Computed values

Task: estimate the PW91 result for PdZrGeSi [Pm].
Answer: density of states N(E) averaged over approximately EF ± 0.2 eV 0.517 states/eV per atom